DFT results

HSE06 on r2SCAN geometries predicts that a Ga atom (bonded to 4 O; 3.91 Å from the defect) at interstitial H (charge +1; as a hydroxyl; nearest metals Zn at 2.2 Å, In at 2.6 Å, Ga at 2.7 Å, In at 2.8 Å and Ga at 2.9 Å) in InGaZnO4 in the amorphous phase (remark: such values missed their lab check; a learned potential made the glass) has a ⁷¹Ga C_Q of -8.8 MHz.

DFT (r2SCAN) predicts that a Ga atom (bonded to 4 O at 1.78 to 1.94 Å) in amorphous In-Ga-Zn oxide (In:Ga:Zn = 1:2:1) (defect-free, quenched sample 1) (remark: such values missed their lab check; a learned potential made the glass) has a ⁷¹Ga C_Q of 22.6 MHz and an electric field gradient asymmetry parameter of 0.57.